| Compound | Space group | Case | Method | Broken-bond density [per nm²] | Elastic stiffness C′_33 (x′_3 along the plane normal) [GPa] |
|---|---|---|---|---|---|
| iron platinum | P4/mmm, tetragonal | cleavage fracture on (001) planes, L10 structure, cut between atomic planes 1.86 Å apart, with Fe outermost on one side and Pt on the other | PBEsol | 55.3 | 347 |
| cobalt | P6$_3$/mmc, hexagonal | cleavage fracture on (11$\bar{2}$0) planes, cut between atomic planes 1.23 Å apart | PBEsol | 71.0 | 417 |